Simulation summary

Formula  Space group  System  Method  Unit-cell edge length a [Å]  Lattice constant b [Å]  Lattice parameter c [Å]  Mean shortest interatomic distance from the doping site [Å]  Relative change in mean atomic volume [%]
AsBa2SbZn  P21/m, no. 11  Se_As, 25% Se substitution  r2SCAN meta-GGA  7.861  4.641  10.07  2.447  -0.618